Q: What does MACE-MPA-0 (machine-learned potential) give for orthorhombic Gd2Co2Si5Ge (Amm2)?
A: The formation energy is -0.67 eV/atom.

Task: estimate the HSE06 hybrid DFT result for triclinic Cd6S2Te3Se (P1).
Answer: electron effective mass 0.12 m_e

Task: estimate the HSE06 hybrid DFT result for tetragonal Zn2Ag2Al (I4/mmm).
Answer: computed band gap 0.00 eV

Q: What does WC give for orthorhombic GeSiO4 (Cmmm) (+1.6% isotropic strain within the (010) plane)?
A: The energy relative to the unstrained cell is 10.12 meV/atom and the mean in-plane stress, positive in tension is 11.65 GPa.

Q: What does PET-OMAD-S (machine-learned potential) give for orthorhombic TiMo2 (Cmcm)?
A: The lowest optical phonon at the zone centre (negative if imaginary) is 148.3 cm⁻¹.

Task: estimate the HSE12+SOC result for rhombohedral BaSrCuZn (R3m) (constrained to the BaSrPtZn lattice).
Answer: density of states within about 0.2 eV of the Fermi level 0.647 states/eV per atom

Task: estimate the r2SCAN meta-GGA result for Zn3STe2 (Cmc21) (remark: without LO-TO splitting).
Answer: highest zone-center phonon 296 cm-1

Q: What does DFT (PBEsol) give for tetragonal RbSrAs (P4/nmm)?
A: The volume is 38.5 Å³/atom.